DFT results

## gas-phase reaction Rh(thd)(C2H4)2 + H2 → RhH(C2H4)2 + Hthd, thd: 2,2,6,6-tetramethyl-3,5-heptanedionato
ωB97M-V//PBE0-D3(BJ) results
remark: not checked against measurements
ΔH_rxn at 298 K: 129.5 kJ mol⁻¹
reaction free energy at 298 K and 1 bar: 101 kJ mol⁻¹
reaction free energy at 500 K and 1 bar: 82 kJ mol⁻¹
reaction free energy at 700 K and 1 bar: 63 kJ mol⁻¹

## the aqueous cleavage of the Si-Si bond of SiH2(OH)-SiH2BH3⁻ (a cluster model of boron-doped silicon) by OH⁻, 3 further explicit waters, etchant at 1 mol/L, associative path
ωB97M-V/SMD//B3LYP-D4 results
remark: this method missed its lab check; continuum solvation is poor at so high a charge; B3LYP-D4 and ωB97M-V disagree, so the saddle may be misplaced
Δ‡G at 25 °C (greatest increase from the reactants or any preceding local minimum): 91.5 kJ mol⁻¹
decadic logarithm of the Eyring–Polanyi rate per bond in s⁻¹ at 25 °C with etchant at 1 mol dm⁻³: -3.2
log10 of the bimolecular Eyring rate constant per bond (L mol⁻¹ s⁻¹, 25 °C, dilute limit): -3.2

## the gas-phase dissociation PF3 → PF2 + F
r2SCAN-D4//ωB97X-D3(BJ) results
remark: not checked against measurements
bond dissociation energy D_0: 5.52 eV

## heavily phosphorus-doped Si3Ge (P-4m2, doping concentration 2.5 × 10²⁰ cm⁻³, 0.694% of the Si sublattice), ordered alloy, periodic array of neutral dopants, site beside 4 Si, at the undoped r2SCAN lattice, site symmetry -42m, no spin-orbit coupling
DFT (r2SCAN) results
remark: not checked against measurements; another form is close in energy, and other methods may prefer it
Fermi level relative to the conduction band minimum in the rigid-band model of the undoped host with the same number of electrons: 0.253 eV
D(E_F) for rigid bands of the pure host at matched electron density: 2.5e+21 per eV per cm³

## non-crystalline SiO2 with 4.1 surface OH groups per square nanometer, reaction [C4H12NSi]* + Mo(C6H6)2 → [C4H12NSi]Mo(C6H6)* + C6H6 at a full inhibitor layer of bis(dimethylamino)dimethylsilane (bound by SiMe2(NMe2)2 + H* → SiC4H12N* + C2H7N; 2.1 per nm²), 1.45 nm² slab cell, gas phase at 10 Pa
transition-state theory on HSE06-D3(BJ)//r2SCAN+rVV10 results
remark: not checked against measurements; a structure isn't fully relaxed; from a constrained structure, not a true saddle; one patch of a glass that a learned potential made; the slab has a lower form; with estimated vibrations
log10 of the reactive sticking probability at 250 °C: -19.3

## bare (0001) face of ruthenium, reaction Hf(OtBu)4 → Hf(OtBu)3* + OtBu* (Hf(OtBu)4 = tetrakis(tert-butoxo)hafnium) at a full inhibitor layer of acetic acid (bound by AcOH → C2H3O2* + ½ H2; 7.6 per nm²), cell footprint 1.57 nm²
optB88-vdW//r2SCAN+rVV10 results
remark: not checked against measurements; a surface atom is drawn up, over an unknown barrier; from a constrained structure, not a true saddle; the inhibitors move aside, over an unknown barrier
transition-state energy relative to the separated reactants: 6.30 eV
activation energy E_a referenced to the adsorbed state: 7.31 eV
increase in TS energy caused by the inhibitor, relative to the uninhibited surface, each at its best site: 8.23 eV

## initially bare β-Si3N4(10-10), after replacing 2 N by 3 O at 1.5 places per nm², reaction 2 N(surface) + 3/2 O2(g) → 3 O(surface) + N2(g), 1.32 nm² cell
rev-vdW-DF2//r2SCAN+rVV10 results
remark: not checked against measurements; a rebuilt layer, which a real surface needn't reach
ΔE_r averaged over coverage from 0 to this value: -12.55 eV

## non-crystalline InGaZnO4 carrying 6.9 OH per nm² of surface, N atom (in C8H25N4Sn; bonded to H, 2 C and Sn; donating an H bond to O) of reacted Sn(NMe2)4 (turned into C8H25N4Sn (with H from the slab, on Ga and O)), surface concentration Γ = 0.86 nm⁻²
PBEsol ΔSCF on r2SCAN+rVV10 geometries results
remark: its lab check passed, but had no case like this; one small patch, and a learned potential made the glass; the surface is metastable, as it has a lower form; other products may be lower
N 1s BE (vs. E_vac of the adsorbate-free surface, one-point calibration to experiment): 404.74 eV

## Si on Ga's site with added H near the interface of amorphous SiO2 on amorphous InGaZnO4 (model 2), 4.2 Å deep in a-InGaZnO4, measured from interface 1
hybrid DFT (HSE06) results
remark: one site in one model; not checked against measurements
energy gain on capture of a free H atom (positive if bound), Fermi level at the a-InGaZnO4 valence band maximum: 5.03 eV
binding energy of H relative to a free H atom (positive if bound), Fermi level at midgap of amorphous InGaZnO4: 3.72 eV
dissociation energy for release of a free H atom, E_F = E_CBM of a-InGaZnO4: 2.41 eV

## bare, unpassivated (110) NiAl, surface Ni atom (bonded to 6 Al and 4 Ni, and to Si of the adsorbate; 0.1 Å below the adsorbate-free surface's top heavy atom) beside reacted SiMeCl3 (split into CH3Cl2Si (on Ni) and Cl (on Al and Ni)), surface concentration Γ = 1.08 nm⁻²
PBEsol ΔSCF on r2SCAN+rVV10 geometries results
remark: its lab check passed, but had no case like this; other products may be lower
Ni 2p3/2 core-level binding energy (CLBE, Fermi-level reference, aligned to one measured peak): 853.45 eV
XPS chemical shift of Ni 2p3/2 from the substrate component: 0.58 eV

## gaseous AlMe3(py), name: trimethyl(pyridine)aluminium
r2SCAN-D4//ωB97X-D3(BJ) results
remark: not checked against measurements
first vertical ionization energy: 8.15 eV
adiabatic IE: 7.34 eV
EA (vertical): 0.40 eV
electron affinity (adiabatic): 0.89 eV
anion VDE: 1.08 eV

## dissociative electron attachment to gas-phase SiHCl2Br yielding SiHClBr⁻ + Cl
ωB97M-V//ωB97X-D3(BJ) results
remark: not checked against measurements
0 K thermochemical threshold energy: 2.19 eV

## a-InGaZnO (In:Ga:Zn = 4:2:3), In atom (neighbours O at 2.05, 2.07, 2.14, 2.17 and 2.32 Å; nearest metal Ga at 3.02 Å; 2.72 Å from the defect) at interstitial H (charge +1; as a hydroxyl; nearest metals Zn at 2.3 Å, Zn at 2.4 Å, In at 2.7 Å, In at 2.8 Å and Ga at 2.9 Å)
LAK ΔSCF on r2SCAN geometries results
remark: not checked against measurements; a learned potential made the glass; the structure isn't a minimum in HSE06; includes a lasting rearrangement of the glass; without the cell's charged background, about 0.2 eV higher per unit of positive charge
ΔE_B(In 3d) with respect to the pristine-film In average: 0.31 eV

## osmium (P63/mmc), O bound to a monovacancy, O coordination: 3 Os, incl. E_f(vacancy), O source: H2O, H2 released
PBEsol on rescaled r2SCAN geometries results
remark: not checked against measurements
solution energy without ZPE correction: 5.04 eV
ZPE-corrected solution energy (ZPE from r2SCAN): 4.84 eV

## aqueous [Ru(NH2OH)2(OH)(H2O)3]²⁺, octahedral, doublet, ligand bound by 2 amine N, protonated at O on N ×2; ligand, in any protonation state: hydroxylamine
B3LYP-D4/C-PCM with no outer waters results
O–H distance for the bond involving the most positive hydrogen atom: 0.972 Å
zero-point energy: 467.4 kJ mol⁻¹
ligancy of Ru: 6

## clean GaN (11-20), reaction In(CH3)3(g) → In(CH3)2* + CH3* (dissociative adsorption; In(CH3)2 goes to the N atom and CH3 to the Ga atom) at two bonded surface atoms (bare Ga and bare N), cell cross-section 1.14 nm² parallel to the surface
rev-vdW-DF2//r2SCAN+rVV10 results
remark: r2SCAN+rVV10 missed its lab check on barriers; a lower path may exist
E_a (relative to the adsorbed state): 0.40 eV
transition-state energy relative to the separated reactants: -1.21 eV
barrier for the reverse reaction: 0.66 eV

## a shorted capacitor of tetragonal (P4mm) BaTiO3 (001) between Ir(001) electrodes, 17 cation planes thick, ending in BaO, fcc Ir strained to fit the film, abrupt single-domain model
r2SCAN+rVV10 results
remark: not checked against measurements; carriers spilled into the film in r2SCAN+rVV10, so barriers and fields reflect a pinned band edge, not the interface
fraction of the bulk out-of-plane polarization retained at the center of the film: 123 %

## gaseous Ti(SiH3)Cl3⁻, doublet, anion of: trichloro(silyl)titanium
ωB97X-D3(BJ) results
E_ZPE: 0.739 eV
lowest harmonic vibrational frequency: 22 cm⁻¹
highest vibrational frequency in the harmonic approximation: 2134 cm⁻¹

## Heusler Ga2RhLi, orientation-averaged, single crystal, diffuse surface scattering (p = 0)
RPBE + a Boltzmann size-effect model results
remark: not checked against measurements; its bulk resistivity comes from a calculation that missed its lab check
295 K resistivity of a square nanowire, 5 nm × 5 nm cross-section: 36.8 μΩ·cm
295 K resistivity of a square nanowire, 10 nm × 10 nm cross-section: 28.7 μΩ·cm
295 K resistivity of a square nanowire, 20 nm × 20 nm cross-section: 24.8 μΩ·cm
295 K resistivity of a square nanowire, 50 nm × 50 nm cross-section: 22.7 μΩ·cm

## gas-phase reaction AsH2(SiH3) → AsH + SiH4
ωB97M(2)//PBE0-D3(BJ) results
remark: not checked against measurements
ΔH_rxn at 298 K: 181.4 kJ mol⁻¹

## 5-atom W cluster on the Ta(110) surface, adsorption only, no surface reaction
r2SCAN+rVV10 results
remark: this method missed its lab check
energy of the heaped or upright form less the flat-lying form: 1.45 eV

## Ti(CH3)2Cp2 adsorbed on Si-terminated C54-TiSi2(111)
RPBE//rev-vdW-DF2 results
remark: the same calculation in rev-vdW-DF2 missed its lab check
ΔE_ads (negative for stable adsorption): 0.37 eV
formation energy relative to Ti(s), CH4(g) and H2(g): 13.69 eV

## bare (110) face of tungsten, (cyclopentadienyl)tris(dimethylamido)hafnium adsorbed on a full inhibitor layer of thiophene (bound by thiophene → C4H4S*; 2.7 per nm²), cell footprint 1.48 nm²
r2SCAN+rVV10 results
remark: not checked against measurements
adsorption energy of the intact molecule, negative when bound: -1.03 eV

## otherwise H-terminated Si(110), reaction SiH3* → SiH* + H2(g) (elimination from an adsorbed fragment; the group's H leaves with one of its own H atoms) at two bonded surface atoms (Ge-SiH3 and Ge-H), cell cross-section 1.25 nm² parallel to the surface
ωB97M-V//r2SCAN+rVV10 results
remark: not checked against measurements
E_rxn to fully separated products: 2.17 eV
ΔE_r to the adsorbed product state, prior to desorption: 2.05 eV
energy of desorption of the gaseous product: 0.12 eV